Crystal; Space group; System; Theory; Result
Ta2N3F; P-1; -; the RPA on the rivals' mixture (on r2SCAN's orbitals); E_RPA(compound) − E_RPA(competing phases) 23 meV/atom
GaAs0.8125P0.1875–In0.5Ga0.5As0.1875P0.8125 heterointerface (substrate: GaAs(001)); -; -; HSE06 + SOC; "conduction-band offset (In0.5Ga0.5As0.1875P0.8125 minus GaAs0.8125P0.1875) -0.0288 eV; valence-band offset (GaAs0.8125P0.1875 minus In0.5Ga0.5As0.1875P0.8125) 0.264 eV; computed band gap of GaAs0.8125P0.1875 1.46 eV; computed band gap of In0.5Ga0.5As0.1875P0.8125 1.69 eV"
In3ClF2; P4/nmm; -; an estimate of the branch point (r2SCAN+rVV10); branch-point energy relative to the valence band maximum -0.41 eV
Mo/Ga2AsSb (110) interface; -; -; r²SCAN; interfacial energy 1.29 J/m²
Ni2BeZn; P4/mmm; partner: GaN(10-10), face: (1 0 3); r²SCAN; "Wad on GaN(10−10) (r2SCAN) 1.80 J/m²; Wad/W_coh on GaN(10−10) (r2SCAN) 0.41"
F-43m CdTe(100) on I4/mmm Ba2SnO4(001); -; -; r2SCAN+rVV10; "work of separation 0.570 J/m²; shortest interatomic distance across the interface 2.20 Å; interface dipole Δ 2.15 eV"
HfTa3Ni3Al5; Cm; -; r²SCAN; Wad on α-Al2O3(0001) (r2SCAN) 2.31 J/m²
F-43m AlP(110) on Fm-3m Li2S(110); -; -; r2SCAN+rVV10 with HSE06 band edges; "valence-band offset (AlP minus Li2S) 1.37 eV; conduction-band offset (AlP minus Li2S) -0.691 eV"